Computed values

At the M11 level, monoclinic Ga2S3 in Cc shows a computed smallest direct gap of 7.835 eV. In the lab, Ga2S3 (Cc) shows a band gap of 3.2 eV.
At the PBEsol level, IrLu$_{2}$Ni$_{3}$ in No. 166 shows a volume of 14.8 Å³/atom.